When a Ga atom (neighbours O at 1.82, 1.84, 1.88 and 1.88 Å; nearest metal Ga at 3.11 Å; 4.18 Å from the defect) at an O vacancy (charge +1; the missing O was bonded to 3 Ga; nearest metals Ga at 1.7 Å, Ga at 2.5 Å, Ga at 2.6 Å, Ga at 3.6 Å and Ga at 3.6 Å) in am-Ga2O3 is calculated with HSE06 on r2SCAN geometries (remark: not checked against measurements; a learned potential made the glass; this method's Ga and In couplings were 30 to 70% too small in two measured radicals; the isotropic part lacks core polarization; this form is never the stable one in HSE06), the isotropic ⁶⁹Ga hyperfine coupling is 73.4 MHz, the principal ⁶⁹Ga hyperfine value (smallest in size) is 70.6 MHz, the principal ⁶⁹Ga hyperfine value (middle in size) is 71.0 MHz and the principal ⁶⁹Ga hyperfine value (largest in size) is 78.6 MHz.
When a Ga atom (neighbours O at 1.84, 1.84, 1.85 and 1.85 Å; nearest metal Ga at 2.88 Å; 5.58 Å from the defect) at an O vacancy (charge +1; the missing O was bonded to 1 In, 1 Ga and 2 Zn; nearest metals Zn at 2.1 Å, Ga at 2.2 Å, In at 2.4 Å, Zn at 2.9 Å and Zn at 2.9 Å) in a-InGaZnO4 at a low density of 4.75 g/cm³ is calculated with HSE06 on r2SCAN geometries (remark: not checked against measurements; a learned potential made the glass; this method's Ga and In couplings were 30 to 70% too small in two measured radicals; the isotropic part lacks core polarization; this form is never the stable one in HSE06), the isotropic ⁶⁹Ga hyperfine coupling is 70.4 MHz, the principal ⁶⁹Ga hyperfine value (smallest in size) is 67.2 MHz, the principal ⁶⁹Ga hyperfine value (middle in size) is 67.4 MHz and the principal ⁶⁹Ga hyperfine value (largest in size) is 76.7 MHz.